{"formula": "silanol-terminated SiO2(101) in the α-cristobalite structure, α_OH = 4.9 OH/nm² (single silanols only)", "case": "reaction O-Cu(acac)* + HCOOH → O-Cu(O2CH)* + Hacac (co-reactant's ligand exchange; following O-H* + Cu(acac)2 → O-Cu(acac)* + Hacac; the grafted Cu is bonded to one O of the surface), 1.63 nm² cell", "xc": "r2SCAN+rVV10", "zero-point energy correction to the activation energy from the adsorbed state [eV]": -0.11, "ZPE correction to the transition state energy, referenced to the separated reactants [eV]": -0.11, "zero-point energy correction to the adsorption energy before reaction [eV]": 0.00, "zero-point vibrational energy (ZPVE) correction to the reaction energy between separated reactants and separated products [eV]": -0.01}
{"formula": "Ge(110), with one H on each top Ge atom", "case": "etch step Cl2(g) → Cl (on a further H) + Cl (on the site's own Ge and its neighbour Ge), with the surface's Ge-Ge (the named bond) and Ge-Ge and Ge-H parted, which frees HCl (the first reaction of Cl2 near the Ge-Ge back bond of (*Ge)(*GeH)GeCl2; once the site has reacted with 1 HCl), 1.36 nm² cell", "xc": "r2SCAN+rVV10", "zero-point correction to the activation barrier from the adsorbed state [eV]": -0.01, "ZPE correction to the transition-state energy (vs. separated reactants) [eV]": 0.00, "zero-point correction to the adsorption energy before reaction [eV]": 0.02, "ZPE(product) − ZPE(separated reactants) [eV]": 0.02}
{"formula": "β-Si3N4(0001) functionalized with 6.0 NH2 and 6.0 NH per square nanometer", "case": "reaction N-Ti(NMe2)3* + N2H4 → N-Ti(NMe2)2(NHNH2)* + HNMe2 (co-reactant's ligand exchange; following N-H* + Ti(NMe2)4 → N-Ti(NMe2)3* + HNMe2; the grafted Ti is bonded to one NH of the surface), 1.50 nm² cell", "xc": "r2SCAN+rVV10", "zero-point energy correction to the activation barrier from the adsorbed state [eV]": -0.16, "ZPE correction to the TS energy (relative to separated reactants) [eV]": -0.08, "zero-point energy correction to the adsorption energy before reaction [eV]": 0.08, "change in zero-point energy from isolated reactants to isolated products [eV]": -0.03}
{"formula": "hydroxylated α-Al2O3(0001) with 15.3 bridging OH/nm²", "case": "reaction O-H* + NiCp2 → O-Ni(C5H5)* + CpH (first ligand exchange), 1.37 nm² cell", "xc": "r2SCAN+rVV10", "zero-point energy correction to the activation energy from the adsorbed state [eV]": -0.07, "ZPE correction to the transition state energy, referenced to the separated reactants [eV]": -0.06, "zero-point energy correction to the adsorption energy before reaction [eV]": 0.02, "zero-point vibrational energy (ZPVE) correction to the reaction energy between separated reactants and separated products [eV]": -0.08}